| Compound | Case | Functional | Remark | Most stable charge state for E_F at the bixbyite In2O3 VBM [e] | Most stable charge state for E_F at the bixbyite In2O3 CBM [e] |
|---|---|---|---|---|---|
| an O vacancy with added N near the interface of amorphous Al2O3 on bixbyite In2O3(001) | 7.3 Å into the bixbyite In2O3 from interface 1 | HISS | one site in one model; shallow levels aren't counted; includes a wider rearrangement of the stack | 3 | -1 |